Q: What does r²SCAN give for ZnPtTi (#189)?
A: The nearest neighbours (Pt–Zn) is 2.61 Å and the nearest neighbours (Ti–Pt) is 2.74 Å.

Q: What does r2SCAN+rVV10 give for MnCa$_2$Te$_3$ (#63)?
A: The hole mass (along c) is 1.6 m_e, the hole mass (along b) is 3.4 m_e and the hole mass (along a) is 9.3 m_e.

Task: estimate the r²SCAN result for BaSr2F8 (Immm).
Answer: formation energy -3.40 eV per atom

Task: estimate the r²SCAN result for La2Rh4ZnSn3 (P-4m2).
Answer: resistivity times mean free path along worst axis 33.5 ×10⁻¹⁶ Ω m²